DFT results

crystal; symmetry; case; theory; lattice thermal conductivity (LTC) along the highest-LTC direction, MLFF-based BTE, 300 K [W/m-K]; lattice thermal conductivity along the least conductive direction at 300 K (BTE, machine-learned potential) [W/m-K]; highest-to-lowest directional ratio of lattice thermal conductivity κl at 300 K obtained by solving the BTE with a machine learning potential (MLP); mean phonon thermal conductivity κph at 300 K for isotopically pure material (Boltzmann transport, machine-learned force field) [W/m-K]; relative coherence contribution to the lattice thermal conductivity at 300 K (BTE, machine-learned potential) [%]; four-phonon scattering fraction for heat-carrying phonons at 300 K (BTE, MLIP) [%]
KAl2GeAs; P63mc; temperature: 300; Boltzmann equation in PET-MAD, on a structure that the potential relaxed and DFT didn't; 7.36; 1.76; 4.19; 5.57; 1.59; 12.7